DFT results

## tetragonal Pd-Al-Sn compound Pd₁₂AlSn₃ (P4/mmm)
r²SCAN results
V/N: 15.7 Å³/atom

## monoclinic Mg₃(AsO₄)₂ (P2₁/c)
r²SCAN results
modulus of rigidity: 39.2 GPa
E-modulus: 99.6 GPa
Poisson's ratio (μ): 0.27
density ρ: 3.39 g/cm3
bulk modulus B: 67.3 GPa
elastic anisotropy index Aᵁ: 0.50